Computed values

[r2SCAN+U] monoclinic V2TiO7 in P21/m: ρ_calc = 3.70 g/cm^3
[r²SCAN] hexagonal CuTbGe in P63/mmc, non-spin-polarized: ρ_calc = 8.53 g/cm^3, density of states at the Fermi energy = 0.265 per eV per atom